Simulation summary

Cs<sub>2</sub>BaSnI<sub>6</sub> (space group P4/m); PBE; calculated VBM–CBM gap: 1.6 eV